HSE06 run on TiNbSb in I4mm finished: bulk modulus = 156 GPa
HSE06+D3 run on BiSe2 in C2/m, uniaxial [010] strain of -1.2% finished: volume = 28 Å³/atom
PBEsol+D3(BJ) run on Cd3Bi2S2Cl8 in C2/m finished: calculated band gap = 2.6 eV
MACE-MPA-0 (machine-learned potential) run on ZrCoCu4 in F-43m (remark: without LO-TO splitting) finished: highest zone-center phonon frequency = 306 cm-1
PET-MAD-S 1.6 (machine-learned potential) run on CuGe2SSe2 in P3m1 finished: lowest optical phonon at the zone centre (negative if imaginary) = -98.32 cm⁻¹
PET-OMat-S (machine-learned potential) run on Ti2Mn2Ir2AlGe in P-4m2 finished: lowest optical phonon at the zone centre (negative if imaginary) = 116.1 cm⁻¹
SevenNet-0 (machine-learned potential) run on Mn2Ge4SeTe5 in C2/m (remark: not the ground state) finished: lowest optical phonon at the zone centre (negative if imaginary) = -58.15 cm⁻¹
r²SCAN run on wurtzite CdS in P63mc, started as wurtzite (remark: doubtful: it includes the strain energy of another functional's geometry) finished: energy relative to the P3m1 structure = -2.35 meV/atom